WSc2Ba3O9 in P-3m1, No. 164 by r2SCAN meta-GGA => theoretical density 6.563 g/cc, mean NN distance 2.151 Å, unit cell dimension a 5.823 Å, unit-cell parameter c 7.149 Å, average distance from the Sc site to its 6 nearest neighbors 2.126 Å
Lu3ScS4F4 in I4mm by PBE0+SOC => transverse elastic wave velocity in the polycrystal 2.774 km/s, elastic Debye temperature θD 373.9 K
lithium indium telluride in P-3m1, No. 164, -0.75% uniaxial strain along [11-20] by HSE06 hybrid DFT => calculated energy band gap 0.71 eV [experimental value: unstrained LiInTe2 (tetragonal, I-42d): band gap 1.5 eV (direct)]
LaAg3Si in I4mm by PET-OMat-S (machine-learned potential) (remark: without LO-TO splitting) => highest-frequency Γ mode without LO–TO splitting 289 cm^-1